DFT (r2SCAN) run on monoclinic CdSn5Se6(010) surface (C2/m, #12), 6.3 Å film finished: average distance from each atom to its closest neighbor = 2.868 Å, film thickness (nucleus to nucleus) = 4.006 Å, minimum atomic pair distance r_min = 2.822 Å
hybrid DFT (HSE06) run on monoclinic Pb5STe4(110) surface (C2/m, #12), 8.5 Å film finished: average distance from each atom to its closest neighbor = 2.912 Å, film thickness (nucleus to nucleus) = 7.816 Å, minimum atomic pair distance r_min = 2.668 Å
DFT (r2SCAN) run on Mg3MoN3 (Cmcm), (001) surface, 11.1 Å film finished: average distance from each atom to its closest neighbor = 2.003 Å, film thickness (nucleus to nucleus) = 9.128 Å, minimum atomic pair distance r_min = 1.822 Å
DFT (r2SCAN) run on cubic CaYAuAg(110) surface (F-43m, #216), 5.0 Å film finished: average distance from each atom to its closest neighbor = 2.899 Å, film thickness (nucleus to nucleus) = 3.249 Å, minimum atomic pair distance r_min = 2.837 Å
hybrid DFT (HSE06) run on monoclinic La3AgO6(110) surface (P2/m, #10), 12.7 Å film finished: average distance from each atom to its closest neighbor = 2.158 Å, film thickness (nucleus to nucleus) = 11.55 Å, minimum atomic pair distance r_min = 1.975 Å
hybrid DFT (HSE06) run on VAlO3 (P21/m), (110) surface, 10.4 Å film (remark: not the ground state) finished: average distance from each atom to its closest neighbor = 1.804 Å, film thickness (nucleus to nucleus) = 9.899 Å, minimum atomic pair distance r_min = 1.685 Å
DFT (r2SCAN) run on trigonal Rb2HfF6(11-20) surface (P-3m1, #164), 6.1 Å film finished: average distance from each atom to its closest neighbor = 2.162 Å, film thickness (nucleus to nucleus) = 5.417 Å, minimum atomic pair distance r_min = 1.947 Å
DFT (r2SCAN) run on CaNi2Ga (P63/mmc), (10-10) surface, 10.6 Å film finished: average distance from each atom to its closest neighbor = 2.463 Å, film thickness (nucleus to nucleus) = 9.156 Å, minimum atomic pair distance r_min = 2.317 Å
DFT (r2SCAN) run on orthorhombic HfZrCu3(001) surface (Cmcm, #63), 8.4 Å film finished: average distance from each atom to its closest neighbor = 2.562 Å, film thickness (nucleus to nucleus) = 6.348 Å, minimum atomic pair distance r_min = 2.375 Å
DFT (r2SCAN) run on tetragonal HfPdCuSi2(100) surface (I-4m2, #119), 7.5 Å film finished: average distance from each atom to its closest neighbor = 2.386 Å, film thickness (nucleus to nucleus) = 5.660 Å, minimum atomic pair distance r_min = 2.244 Å
DFT-PBEsol run on tetragonal SmRh2Ge2(100) surface (I4/mmm, #139), 8.2 Å film finished: average distance from each atom to its closest neighbor = 2.550 Å, film thickness (nucleus to nucleus) = 6.418 Å, minimum atomic pair distance r_min = 2.395 Å
DFT-PBEsol run on RhPt2, thin (001)-oriented layer, about 12 Å thick, with Ni for the outermost Pt finished: average distance from each atom to its closest neighbor = 2.624 Å, vertical distance between the top and bottom atoms = 9.458 Å, minimum distance d_min from a substitution site to any atom in the rest of the slab = 2.557 Å
DFT-PBEsol run on Mg2Pd4Sn3, thin (001)-oriented layer, about 9 Å thick ({0001} on the underlying hexagonal axes), with Pb for the outermost Sn finished: average distance from each atom to its closest neighbor = 2.747 Å, vertical distance between the top and bottom atoms = 7.852 Å, minimum distance d_min from a substitution site to any atom in the rest of the slab = 2.919 Å
DFT-PBEsol run on monoclinic Si5CGe4(010) surface (Cm, #8), 5.6 Å film finished: average distance from each atom to its closest neighbor = 2.203 Å, film thickness (nucleus to nucleus) = 5.416 Å, minimum atomic pair distance r_min = 1.854 Å
DFT (r2SCAN) run on monoclinic Hf2Se3(110) surface (P21/m, #11), 12.7 Å film finished: average distance from each atom to its closest neighbor = 2.575 Å, film thickness (nucleus to nucleus) = 11.74 Å, minimum atomic pair distance r_min = 2.436 Å
DFT-PBEsol run on Zr2AlSi2, (100) film, about 8 Å thick (on the ordered crystal's own axes), with Sn for the outermost Al finished: average distance from each atom to its closest neighbor = 2.600 Å, vertical distance between the top and bottom atoms = 6.710 Å, minimum distance d_min from a substitution site to any atom in the rest of the slab = 2.829 Å
DFT (r2SCAN) run on Ba2Sr2Ca3 (P-1), (100) surface, 7.7 Å film finished: average distance from each atom to its closest neighbor = 3.933 Å, film thickness (nucleus to nucleus) = 7.062 Å, minimum atomic pair distance r_min = 3.742 Å
DFT (r2SCAN) run on tetragonal BaNbRhAs2(100) surface (I-4m2, #119), 8.2 Å film finished: average distance from each atom to its closest neighbor = 2.685 Å, film thickness (nucleus to nucleus) = 6.920 Å, minimum atomic pair distance r_min = 2.440 Å
DFT-PBEsol run on MnAu2Sn6 (Immm), (001) surface, 21.4 Å film finished: average distance from each atom to its closest neighbor = 2.778 Å, film thickness (nucleus to nucleus) = 18.80 Å, minimum atomic pair distance r_min = 2.729 Å
r2SCAN+rVV10 run on monoclinic FeNb2S6 (C2/m, #12), 2D sheet, 1 layer finished: average distance from each atom to its closest neighbor = 2.353 Å, vertical distance between the top and bottom atoms = 3.613 Å, length of lattice vector a = 3.296 Å, b = 17.59 Å
DFT-PBEsol run on Rb3NiO2, thin (100)-oriented layer, about 9 Å thick, with Na for the outermost Rb finished: average distance from each atom to its closest neighbor = 2.123 Å, vertical distance between the top and bottom atoms = 6.933 Å, minimum distance d_min from a substitution site to any atom in the rest of the slab = 2.149 Å
DFT (r2SCAN) run on Y2NiN2 (I4/mmm), (001) surface, 11.9 Å film finished: average distance from each atom to its closest neighbor = 2.088 Å, film thickness (nucleus to nucleus) = 9.834 Å, minimum atomic pair distance r_min = 1.897 Å
DFT-PBEsol run on Mn2CoZn (P4mm), (110) surface, 4.0 Å film finished: average distance from each atom to its closest neighbor = 2.400 Å, film thickness (nucleus to nucleus) = 3.088 Å, minimum atomic pair distance r_min = 2.298 Å
DFT (r2SCAN) run on tetragonal BaAgGaGe2(100) surface (I-4m2, #119), 4.6 Å film finished: average distance from each atom to its closest neighbor = 2.727 Å, film thickness (nucleus to nucleus) = 2.528 Å, minimum atomic pair distance r_min = 2.519 Å
DFT (r2SCAN) run on TiVGe (Pnma), (100) surface, 13.2 Å film finished: average distance from each atom to its closest neighbor = 2.515 Å, film thickness (nucleus to nucleus) = 11.86 Å, minimum atomic pair distance r_min = 2.391 Å
DFT (r2SCAN) run on Sc3Rh2 (P-3m1), (0001) surface, 5.5 Å film finished: average distance from each atom to its closest neighbor = 2.663 Å, film thickness (nucleus to nucleus) = 3.624 Å, minimum atomic pair distance r_min = 2.648 Å
hybrid DFT (HSE06) run on orthorhombic BiGaO3(001) surface (Pnma, #62), 10.8 Å film finished: average distance from each atom to its closest neighbor = 1.959 Å, film thickness (nucleus to nucleus) = 10.34 Å, minimum atomic pair distance r_min = 1.834 Å
r2SCAN+D3(BJ) run on triclinic NbReS4 (P-1, #2), 2D sheet, 2 layers finished: average distance from each atom to its closest neighbor = 2.397 Å, vertical distance between the top and bottom atoms = 9.620 Å, average layer-to-layer distance = 6.131 Å
DFT (r2SCAN) run on SnC (R-3m), (11-20) surface, 3.5 Å film finished: average distance from each atom to its closest neighbor = 1.779 Å, film thickness (nucleus to nucleus) = 2.332 Å, minimum atomic pair distance r_min = 1.278 Å
DFT (r2SCAN) run on Ta6Ru7 (R-3m), (10-11) surface, 4.4 Å film finished: average distance from each atom to its closest neighbor = 2.528 Å, film thickness (nucleus to nucleus) = 3.500 Å, minimum atomic pair distance r_min = 2.495 Å
DFT-PBEsol run on cubic ErTl(110) surface (Pm-3m, #221), 10.6 Å film finished: average distance from each atom to its closest neighbor = 3.245 Å, film thickness (nucleus to nucleus) = 8.096 Å, minimum atomic pair distance r_min = 3.231 Å
DFT (r2SCAN) run on tetragonal BaSr2Fe2O6(101) surface (I4/mmm, #139), 11.3 Å film (remark: not the ground state) finished: average distance from each atom to its closest neighbor = 2.092 Å, film thickness (nucleus to nucleus) = 11.10 Å, minimum atomic pair distance r_min = 1.829 Å